Calculated properties

Compound, Space group, Functional, Enthalpy of formation [eV atom⁻¹]
intermetallic VCu3, Pm-3m, rVV10, 0.24